Computed values

crystal; symmetry; theory; energy of formation [eV per atom]
ordered AgSn0.5Si0.5S2; No. 31; r²SCAN; -0.47